formula  case  functional  remark  result
vacant O site with 2 N occupying 2 adjacent O sites, near the amorphous La2O3/amorphous SiO2 interface  at a depth of 1.8 Å in amorphous La2O3 from interface 1  DFT-r2SCAN  one site in one model; one charge is only metastable; the glass itself may hold the carrier; the defect moves or rebonds away from this site; includes a wider rearrangement of the stack; the same calculation in HSE06 missed its lab check  (0/-1) charge transition level above the VBM of amorphous La2O3 3.86 eV
interstitial H near the interface of amorphous La2O3 on amorphous HfO2  3.8 Å into the amorphous HfO2 from interface 1, bonded to 1 O at charge +1, bonded to 2 Hf + 2 La at charge -1  HISS  one site in one model; its depth differs with its charge; the same calculation in HSE06 missed its lab check  (+1/-1) charge transition level above the VBM of amorphous La2O3 3.52 eV